Task: estimate the r2SCAN+rVV10 result for glassy Zr$_{0.48}$Ta$_{0.25}$Si$_{0.16}$Y$_{0.11}$O$_{2.07}$ (remark: a learned potential made the glass).
Answer: density d 5.70 g/cm3

Q: What does DFT (r2SCAN) give for melt-quenched amorphous Zr$_{0.61}$Ta$_{0.25}$Cu$_{0.14}$ (remark: a learned potential made the glass)?
A: The volumetric mass density is 8.918 g/cm3, the average coordination number Z is 12.367, the bond length (mean) is 3.080 Å and the ΔE$_{f}$ is 0.112 eV/atom.